## C₁₀H₂₀CaN₂O₈S₂(100) surface [P1̄], O termination above H (out of OH), a half layer of H, S, C, H, O (out of OH), 2 H, O, C and H, from the bulk band edges
r2SCAN+rVV10 results
EA: 2.5 eV

## HfMo2O8 [P-3m1], (0001) surface, ending in O over Mo, from the bulk band edges
HSE06 results
EA: 5.2 eV